{"formula": "CaCuBi intermetallic", "sg": "P63/mmc", "case": "(10-10) face, outermost layer Cu (out of CuBi), subsurface Bi (out of CuBi) and 2 Ca", "xc": "r²SCAN+rVV10", "mean of the two principal surface stresses (tension positive) [N/m]": -0.2}
{"formula": "iron germanide (Fe5Ge)", "sg": "P-3m1", "case": "(0001) face, outermost layer a half layer of Ge, subsurface Fe", "xc": "r2SCAN", "mean of the two principal surface stresses (tension positive) [N/m]": 2.0}
{"formula": "gallium aluminum sulfide (GaAlS3)", "sg": "Cc", "case": "(010) face, outermost layer GaS (out of GaAlS3), subsurface AlS2 (out of GaAlS3) and GaAlS3", "xc": "r2SCAN", "mean of the two principal surface stresses (tension positive) [N/m]": -0.5}
{"formula": "C18H32MnN2O8P2(111) surface", "sg": "P-1", "case": "outermost layer a half layer of H, subsurface H", "xc": "r²SCAN+rVV10", "mean of the two principal surface stresses (tension positive) [N/m]": 0.0}
{"formula": "Mn2Y2B2C(001) surface", "sg": "C2/m", "case": "outermost layer Y, subsurface B", "xc": "r2SCAN", "mean of the two principal surface stresses (tension positive) [N/m]": 0.8}
{"formula": "eta-manganese(II) nitride(001) surface", "case": "outermost layer MnN, subsurface Mn", "xc": "r2SCAN", "mean of the two principal surface stresses (tension positive) [N/m]": 3.8}
{"formula": "K2GeAs2", "sg": "Ibam", "case": "(110) surface, ending in K over As", "xc": "r²SCAN+rVV10", "mean of the two principal surface stresses (tension positive) [N/m]": 0.1}
{"formula": "tantalum selenide (TaSe5)", "sg": "Cmcm", "case": "(021) face, outermost layer Se, subsurface Se and Se", "xc": "r²SCAN+rVV10", "mean of the two principal surface stresses (tension positive) [N/m]": -0.2}
{"formula": "ScIr2Ga intermetallic", "sg": "P4/mmm", "case": "(111) face, outermost layer ScIr2Ga, subsurface ScIr2Ga", "xc": "r2SCAN", "mean of the two principal surface stresses (tension positive) [N/m]": 3.7}
{"formula": "La6PS5(10-1) surface", "sg": "C2/m", "case": "outermost layer La6PS5, subsurface La6PS5", "xc": "r²SCAN+rVV10", "mean of the two principal surface stresses (tension positive) [N/m]": 1.2}
{"formula": "SnO (tin monoxide)", "sg": "Pmn21", "case": "(130) face, outermost layer SnO, subsurface SnO", "xc": "r²SCAN+rVV10", "mean of the two principal surface stresses (tension positive) [N/m]": 0.4}
{"formula": "molybdenum cobalt boride (MoCo2B4)", "sg": "Immm", "case": "(011) face, outermost layer a half layer of Mo, subsurface Co", "xc": "r2SCAN", "mean of the two principal surface stresses (tension positive) [N/m]": 1.3}